Simulation summary

monoclinic Ca1 Sn2 Zn2 in P2<sub>1</sub>/m by DFT (r2SCAN) → field gradient Vzz (Ca) 0.56 ×10²¹ V/m², field gradient's asymmetry (Ca) 0.27, quadrupole coupling size (Ca) 0.551 MHz, highest NQR line (Ca) 0.117 MHz
tetragonal Al1 Ba2 Ge3 Zn4 in P-4m2 by DFT (r2SCAN) → elastic constant (C11) 99.8 GPa, elastic constant (C12) 37.5 GPa, elastic constant (C13) 41.5 GPa, elastic constant (C33) 96.8 GPa, elastic constant (C44) 36.7 GPa, elastic constant (C66) 42.6 GPa